Ga2PAs (P-4m2) (-0.5% biaxial strain in the (100) plane) was studied in DFT-PBE, where its cell volume per atom equals 22 Å^3/atom.